DFT results

## Pt (space group Fm-3m), solute Cu on the (111) surface, unreconstructed, with the B step (close-packed, with a triangular microfacet), on the vicinal (332) surface with terraces 12.8 Å wide, one Cu per 8.3 Å of step, with Cu in place of a top-layer Pt atom in the terrace's middle
PBEsol results
height above the unrelaxed terrace: -0.02 Å
shortest Cu-Pt distance: 2.68 Å

## non-crystalline In–Ga–Zn oxide with [In]:[Ga]:[Zn] = 4:2:3, Zn atom (bonded to 4 O at 1.89 to 2.04 Å), melt-quench model no. 1, without defects
r²SCAN results
remark: such values missed their lab check; a learned potential made the glass
quadrupole coupling C_Q of ⁶⁷Zn: 19.3 MHz
field-gradient asymmetry η: 0.35